compound; space group; method; remark; result
tetragonal AuBaPbZn₂; I4mm; HSE06; without LO-TO splitting; ω_max(Γ) 150 cm-1
rhombohedral AlAs₇B₆; R3; r²SCAN; -; "c33 300.3 GPa; c44 100.5 GPa; VRH Poisson's ratio 0.164; estimated Vickers hardness (empirical correlation) 16.55 GPa; longitudinal wave speed cL in a polycrystal 7.452 km/s; transverse acoustic velocity vT in polycrystalline form 4.725 km/s"
IrRh6Cd; P4/mmm; PBEsol; doubtful: the average over energy may be far from the value at the Fermi level itself, and can even change the other way; D(E) averaged from about 0.2 eV below to about 0.2 eV above EF 1.058 states/eV per atom
trigonal Ca₂MnO₂SSeZn; P3m1; SOGGA; -; magnetic moment per atom 0.6 μB/atom